rhombohedral BiGeTe₃ [No. 148]
functional: r2SCAN+D4
calculated smallest direct gap: 0.69 eV